| Compound | Symmetry | System | Theory | Remark | Result |
|---|---|---|---|---|---|
| N₂O* → N₂* + O* on Rh(111) with 1.3 hfac ligands per nm² preadsorbed | - | 1.57 nm² cell, hfac: hexafluoroacetylacetonate | rev-vdW-DF2 | this method missed its lab check on clean surfaces' barriers; the clean surface's cell may differ in width | energy of the transition state less that on the clean surface, both relative to the gas 0.00 eV |
| BaTiO₃ (perovskite, 8 f.u. cell, 1 La in place of Ba, 1 Al in place of Ti) | - | one quasirandom cell at its zero-stress lattice parameters, R3m space group, pseudocubic axes ordered a ≤ b ≤ c | r²SCAN+rVV10 | this method missed its lab check; the cell is polar, so this may be a frozen ferroelectric's response | soft-mode frequency along a 86 cm-1; soft-mode frequency along b 86 cm-1; soft-mode frequency along c 86 cm-1; soft-mode share of the ionic permittivity along a 0.15; soft-mode share of the ionic permittivity along b 0.15; soft-mode share of the ionic permittivity along c 0.15 |
| Re | P6₃/mmc, hexagonal | unsupported nanowire of diameter 0.77 nm with its axis along [10-10], made, periodic cell containing 15 atoms | RPBE on rescaled r²SCAN geometries | not checked against measurements | excess energy over the bulk crystal (0 K) 1.518 eV/atom; excess energy per nominal surface area (0 K) 3.12 J/m² |
| α-Ge | - | Ga-vacancy complex (Ga_Ge–V_Ge), at the measured lattice, charge 0, spin 1/2, about Cs symmetry, nucleus: Ge with 3 Ge at 2.47 to 2.48 Å, with the most spin | DD-PBE0 on HSE06 geometries | sensitive to the k-mesh | net spin on the atom (in its Voronoi cell) 0.300 electrons |
| clean GaN(10-10) | - | ordered monolayer of the carboxylic acid C5H10O2 (R-COOH → RCOO* + H*, R = butyl, H* on a surface anion), 2.43 molecules per square nanometre, with 2 in the computational cell | rev-vdW-DF2 | this kind of calculation missed its lab check; such tilts were far too large | mean tilt of the tails from the surface normal 93.5 degrees |
| a shorted capacitor of wurtzite ZnO (0001) between Cu(111) electrodes | - | 8 cation planes thick, fcc Cu strained to fit the film, abrupt single-domain model | PBEsol on r²SCAN+rVV10 geometries | the same calculation in r2SCAN+rVV10 missed its lab check; sensitive to the k-mesh; a band edge is near the Fermi level in r2SCAN+rVV10, so carriers may spill into the film; includes any change in the interface's bonding | change in the electron barrier on polarization switching (pointing away from the electrode minus toward it) -0.41 eV |
| antipolar orthorhombic (Pbca) ZrO2 with C on 3.12% of the anion sites and compensating vacancies on 3.12% of the O sites | - | stress-free, Zr32C2O60 cell | r²SCAN+rVV10 | - | mean Bader charge of Zr 2.65 e; mean Bader charge of O -1.35 e; mean Bader charge of C -1.92 e |
| the reactant complex of the gas-phase ligand exchange VOCl3 + AlI3 → VOCl2I + AlClI2 | - | singlet | ωB97X-D3(BJ) | - | V-Cl distance (bond that the reaction breaks) 2.08 Å; V-Cl Mayer bond order (bond that the reaction breaks) 1.26; Al-I distance (bond that the reaction breaks) 2.47 Å; Al-I Mayer bond order (bond that the reaction breaks) 1.13; V-I distance (bond that the reaction forms) 3.98 Å; V-I Mayer bond order (bond that the reaction forms) 0.07 |
| bixbyite In₂O₃ | Ia-3, cubic | Hf–N defect pair (Hf_In–N_O), most favourable atomic arrangement for each defect charge | hybrid DFT (HSE06) | the pair may not be bound; the supercell may bias an open shell's anisotropy; its two charges lie on unlike sites or axes; not checked against measurements | transition level above the valence band top at a hydrostatic volume change of -1.5% (+2/+1) 1.391 eV; transition level above the valence band top at a hydrostatic volume change of +1.5% (+2/+1) 1.464 eV; transition level above the valence band top at +1% strain under uniaxial stress along [110] in the most favourable orientation (+2/+1) 1.443 eV |
| surface reaction AlH(CH₃)₂(a) → AlH(CH₃)(a) + CH₃(a) on Al-terminated Al₃Ti(110) with F preadsorbed at 15.0 atoms nm⁻² | - | surface cell area 1.4 nm² | rev-vdW-DF2 | this method missed its lab check on clean surfaces' barriers; the layer has a lower arrangement that the search missed; the barrier may be too high, as the path starts above the reactants' lowest state; the saddle has no imaginary mode on a rigid slab; the surface itself rearranges; the layer rearranges into a higher form than its reference, and a lower one may exist; may include a further rebuilding of the surface; the saddle is mainly another motion than the bond's breaking | energy of the transition state relative to the gas-phase reactant 0.61 eV |
| ordered Ga₀.₁₂₅Al₀.₈₇₅N | Cm, monoclinic | Gd dopant on an Al site (Gd_Al), ordered alloy, Wyckoff position 2a, neighbors: 4 N, mean distance 1.90 Å, optimal growth conditions for incorporation on this site, element-referenced chemical potentials Gd: -2.37 eV, Al: -1.98 eV | r²SCAN with HSE06 band edges + a polaron self-interaction correction | not converged with the cell's size; the guest's 4f shell is frozen; not checked against measurements | formation energy with Fermi level at valence band top (charge +1) 1.80 eV |
| 4H-SiC | - | As–N defect pair (As_Si–Nᵢ), 4H polytype, charge 0, C1 symmetry, local vibrational mode: the highest of 2, an asymmetric C-N-Si stretch | DFT (r2SCAN) | - | share of the mode's kinetic energy (on the defect's N) 0.64; share of the mode's kinetic energy (on a C 1.42 Å from the defect's N) 0.29; share of the mode's kinetic energy (on a Si 1.65 Å from the defect's N) 0.05; angle of the motion from the c axis (for the defect's N) 68 degrees |
| SiH₂(GeH₃)-GeH₃ + HO₂⁻ reaction in aqueous solution (Si–Ge bond oxidation, SiGe cluster model) | - | with 4 extra water molecules treated explicitly, 1 mol L⁻¹ etchant, oxidation via a multistep mechanism | r²SCAN-D4/SMD//B3LYP-D4 | this method missed its lab check | Gibbs energy of the reactant complex relative to the separated reactants (25 °C) 23.1 kJ/mol; Gibbs energy of the first transition state relative to the separated reactants (Si-O forms, 25 °C) 37.4 kJ/mol; Gibbs energy of the intermediate relative to the separated reactants (adduct, 25 °C) 16.1 kJ/mol; Gibbs energy of the second transition state relative to the separated reactants (Ge-O forms, Si-Ge breaks, O-O breaks and H transfer, 25 °C) 22.3 kJ/mol; Gibbs energy of the product complex relative to the separated reactants (25 °C) -409.4 kJ/mol |
| the aqueous cleavage of the Hf-O bond of Hf(OH)F2-OHf(OH)3 (a cluster model of HfO2) by OH⁻ | - | 3 further explicit waters, etchant at 1 mol/L, hydrolysis | ωB97M-V/SMD//B3LYP-D4 | this method missed its lab check; the change with temperature is unreliable; the metal has fewer neighbors than in many solids, so may react far more easily than its film; the metal may hold too few waters; ωB97M-V's barriers on metals are below measured ones; forms with a further bridge, which can be much lower, were left out | Gibbs energy barrier at 80 °C (largest rise from the reactants or any minimum reached first) 65.8 kJ/mol; log10 of the Eyring rate per bond in s⁻¹ (80 °C, 1 mol/L of etchant) 3.1 |
| O vacancy near the interface of amorphous HfO₂ on monolayer WSe₂ | - | in a-HfO₂, 2.0 Å from interface 1, site bonded to 3 Hf, EF at the monolayer WSe₂ VBM, referenced to molecular O₂ | HSE06+D3(BJ) | one site in one model; not checked against measurements | formation energy (charge +1) 5.10 eV; formation energy (charge 0) 6.70 eV |
| AlRu | Pm-3m, cubic | vacancy-mediated Y diffusion, substituting for Ru, as a complex with a vacant Ru site | DFT (r2SCAN) | - | Bader charge of Y (at the transition state) 1.37 e; magnetic moment of Y (at the transition state) 0 μB; relaxation volume (at the transition state) 17.2 Å³; shortest Y-Al distance (at the transition state) 2.77 Å; shortest Y-Ru distance (at the transition state) 2.88 Å |
| pristine Cu₂O(111) surface | - | reaction Cu* + TaCl5(g) → [1 Ta in Cu's place, with 4 Cl adsorbed]* + CuCl(g) at a top Cu atom (originally bonded to 1 O), 1.24 nm² surface cell | rev-vdW-DF2//r²SCAN+rVV10 | not checked against measurements; a state may be metastable; another spin state is close in energy; its electronic state is in doubt; the new atom lies far from the old one's site | reaction energy of the conversion -1.34 eV |
| an adlayer of atomic Ni on Al-terminated Ni2Al3(10-11) | - | 1.21 nm² cell | RPBE//rev-vdW-DF2 | not checked against measurements; at best metastable in rev-vdW-DF2 | mean formation energy per adsorbate (24.0 per nm², against Ni(s)) -0.02 eV |
| Si dangling bond (backed by two Si and one Ge) with N in place of the Si near the interface of HfO2/SiO2 on Si0.5Ge0.5(001) strained to Si | - | distance into Si₀.₅Ge₀.₅ from interface 1: 0.6 Å (upper (001) face of Si₀.₅Ge₀.₅, SiO₂ overlayer) | hybrid DFT (HSE06) | one site in one model; this method missed its lab check | isotropic Ge-73 hyperfine coupling of the atom with the most spin (charge state -1) -258.3 MHz |
| 2H-phase WS₂ (P63/mmc) with 4.17% Mn-for-W substitution (dopant concentration 7.7×10²⁰ cm⁻³) | - | layered bulk, q = 0 dopants in a periodic supercell, cell fixed at the host r2SCAN+rVV10 lattice, dopant site mm2, spin-orbit coupling not included | TASK on r²SCAN+rVV10 geometries | not checked against measurements; another form is close in energy, and other methods may prefer it; the valence band edge is ill-defined | shift on doping of the lowest level into which the valence band edge splits (majority spin) -0.303 eV; spectral weight of the lowest level into which the valence band edge splits (majority spin) 48 %; shift on doping of the second-lowest level into which the valence band edge splits (majority spin) 0.155 eV; spectral weight of the second-lowest level into which the valence band edge splits (majority spin) 27 %; shift on doping of the third-lowest level into which the valence band edge splits (majority spin) 0.557 eV; spectral weight of the third-lowest level into which the valence band edge splits (majority spin) 21 % |
| gas-phase silylation Co(acac)2 + SiHCl₃ → Co(SiCl₃)(acac) + Hacac, with Hacac as the enol form of acetylacetone | - | Hacac: acetylacetone (enol), acac: acetylacetonate | transition-state theory with Eckart tunneling on PW6B95-D3(BJ)//ωB97X-D3(BJ) | not checked against measurements | log10 of the rate constant in cm³ molecule⁻¹ s⁻¹ (100 °C, high-pressure limit) -33.3; log10 of the rate constant in cm³ molecule⁻¹ s⁻¹ (200 °C, high-pressure limit) -29.4; log10 of the rate constant in cm³ molecule⁻¹ s⁻¹ (300 °C, high-pressure limit) -26.8; log10 of the rate constant in cm³ molecule⁻¹ s⁻¹ (400 °C, high-pressure limit) -25.0 |
| amorphous In-Ga-Zn oxide (In:Ga:Zn = 3:2:1) | - | O atom (bonded to 2 In and 1 Ga; 3.17 Å from the defect) at an O vacancy (charge +2; the missing O was bonded to 1 In and 2 Ga; nearest metals In at 2.2 Å, Ga at 2.4 Å, Ga at 3.2 Å, In at 3.7 Å and Ga at 3.8 Å) | LAK on r²SCAN geometries | such values missed their lab check; a learned potential made the glass | quadrupole coupling C_Q of ¹⁷O 4.41 MHz |
| Ga on Si's site near the interface of SiO2 on the polar faces of Al0.25Ga0.75N | - | 6.0 Å into the amorphous SiO2 from interface 1, the metal face, (0001), of Al0.25Ga0.75N against SiO2, at a site bonded to 4 O | hybrid DFT (HSE06) | one site in one model; shallow levels aren't counted; includes a wider rearrangement of the stack | stable charge with the Fermi level at the VBM of Al0.25Ga0.75N 1 e; stable charge with the Fermi level at the CBM of Al0.25Ga0.75N -1 e |
| N vacancy with added H near the HfO₂/GaN(0001) interface | - | 1.5 Å deep in GaN, interface 1, Ga-face (0001) GaN/HfO₂ | DFT (r2SCAN) | one site in one model; the defect moves or rebonds away from this site; includes a wider rearrangement of the stack; not checked against measurements | binding energy (positive if bound) relative to a free H atom (charge +1 before and after) 0.57 eV |